Simulation summary

Q: What does r2SCAN on HSE06 geometries give for a Lu-on-Hf substitution (Lu_{Hf}) in hafnium(IV) oxide (HfO₂) (No. 29) (charge 0, spin 1/2, about C1 symmetry, nucleus: O with 3 Hf at 2.05 to 2.15 Å, 2.72 Å from the atom with the most spin) (remark: a lower, rearranged state exists; the defect's images may have set the spin's place; the electron may be partly the host's own; in a test radical the isotropic part was over 25% off the all-electron value)?
A: The ¹⁷O A_iso is -7.56 MHz and the axial component of the ¹⁷O hyperfine tensor, (A∥ − A_iso)/2 is -8.24 MHz.

Q: What does DD-PBE0 on HSE06 geometries give for N on O's site next to Si on Al's site in theta-Al2O3 (C2/m) (charge +1, spin 1/2, on the Al site with 4 O at a mean 1.77 Å and the O site with 3 Al at a mean 1.79 Å, about C1 symmetry, nucleus: O with 3 Al at 1.77 to 1.88 Å, 2.58 Å from the atom with the most spin)?
A: The ¹⁷O A_iso is -23.2 MHz, the axial component of the ¹⁷O hyperfine tensor, (A∥ − A_iso)/2 is -10.5 MHz, the ¹⁷O nuclear quadrupole coupling e²Qq/h is 2.97 MHz and the atomic spin population (Voronoi partitioning) is 0.058 electrons.

Q: What does PBEsol on HSE06 geometries give for N on O's site next to Si on Hf's site in HfZrO4 (Pc) (polar orthorhombic phase, Hf and Zr in alternate (001) planes, charge 0, spin 1/2, on the O site with 2 Hf and 1 Zr at a mean 2.11 Å, about C1 symmetry, nucleus: O with 2 Zr at 2.11 to 2.34 Å and 2 Hf at 2.15 to 2.22 Å, 2.9 Å from the atom with the most spin) (remark: this charge is never the stable one)?
A: The ¹⁷O A_iso is -5.46 MHz, the axial component of the ¹⁷O hyperfine tensor, (A∥ − A_iso)/2 is -3.15 MHz, the ¹⁷O nuclear quadrupole coupling e²Qq/h is -1.48 MHz and the atomic spin population (Voronoi partitioning) is 0.019 electrons.

Task: estimate the PBEsol on HSE06 geometries result for a technetium substitutional on gallium in beta-Ga2O3 (charge +2, spin 1, on the Ga site with 6 O at a mean 2.00 Å, about C1 symmetry, nucleus: O with 2 Ga at 1.87 to 2.02 Å and 1 Tc at 1.95 Å, 1.95 Å from the atom with the most spin).
Answer: ¹⁷O A_iso -3.41 MHz, axial component of the ¹⁷O hyperfine tensor, (A∥ − A_iso)/2 -7.24 MHz, ¹⁷O nuclear quadrupole coupling e²Qq/h 4.30 MHz and atomic spin population (Voronoi partitioning) 0.155 electrons

Q: What does DD-PBE0 on HSE06 geometries give for Al on Zr's site next to a vacancy of O in monoclinic ZrO2 (P21/c) (charge 0, spin 1/2, on the O site with 3 Zr at a mean 2.09 Å, about C1 symmetry, nucleus: O with 3 Zr at 2.05 to 2.15 Å, 4.55 Å from the atom with the most spin)?
A: The ¹⁷O A_iso is -6.01 MHz, the axial component of the ¹⁷O hyperfine tensor, (A∥ − A_iso)/2 is -3.55 MHz, the ¹⁷O nuclear quadrupole coupling e²Qq/h is 1.86 MHz and the atomic spin population (Voronoi partitioning) is 0.048 electrons.

Task: estimate the r2SCAN on HSE06 geometries result for the complex formed by a C-on-Si substitution and a Zr-on-Si substitution (C_{Si}–Zr_{Si}) in alpha-quartz silicon(IV) oxide (No. 154) (charge -1, spin 1/2, about C1 symmetry, nucleus: O with 2 Si at 1.60 Å, 2.72 Å from the atom with the most spin) (remark: a lower, rearranged state exists; in a test radical the isotropic part was over 25% off the all-electron value).
Answer: ¹⁷O A_iso -9.32 MHz and axial component of the ¹⁷O hyperfine tensor, (A∥ − A_iso)/2 -2.66 MHz